## strontium cadmium fluoride SrCdF4 in I41/a
HISS results
remark: without LO-TO splitting
maximum zone-center phonon frequency (no LO-TO splitting): 394 cm⁻¹

## BaCaN4 in C2, -2% biaxial strain in the (001) plane
r2SCAN results
remark: without LO-TO splitting
maximum zone-center phonon frequency (no LO-TO splitting): 1613 cm⁻¹